Simulation summary

Q: What does DFT-PBEsol give for EuCuSF (space group P4/nmm) (+2% uniaxial strain along [001], other dimensions held)?
A: The largest spin moment on one atom is 6.619 μB, the energy relative to the unstrained cell is 1.797 meV/atom and the uniaxial stress, positive in tension is 2.260 GPa.

Task: estimate the PBEsol+SOC result for Ba3IrO6 (space group C2/m).
Answer: largest spin moment on one atom 1.204 μB and largest orbital moment on one atom, in size 0.113 μB